Calculated properties

[PET-OMat-S (machine-learned potential)] Pb₃S₂Te in C2/m, No. 12, Immm ordered phase: energy relative to the C2/c order = 3.886 meV/atom